| Crystal | Space group | System | Theory | Result |
|---|---|---|---|---|
| MgW6O12 | R-3, #148 | temperature: 300 | Boltzmann equation in PET-MAD, on a structure that the potential relaxed and DFT didn't | share of the lattice thermal conductivity that is tunnelling between modes at 300 K by the Boltzmann equation in a learned potential 2.63 %; share of the heat-carrying phonons' scattering that is by four-phonon collisions at 300 K by the Boltzmann equation in a learned potential 1.9 %; free path beyond which half of the heat is carried at 300 K by the Boltzmann equation in a learned potential 153.6 nm; lattice thermal conductivity along a at 300 K by the Boltzmann equation in a learned potential 15.79 W/(m K); lattice thermal conductivity along b at 300 K by the Boltzmann equation in a learned potential 15.79 W/(m K); lattice thermal conductivity along c at 300 K by the Boltzmann equation in a learned potential 14.94 W/(m K) |
| Th2Ta2ON4S2 | I4/mmm | - | HSE06 | calculated band gap 1.63 eV |
| HgCdTe2 | I-42d, #122 | - | r2SCAN+rVV10 | volume 34.7 Å³/atom |
| K2Au | I4/mcm, #140 | - | r2SCAN | magnetic moment 0.00 μB/atom |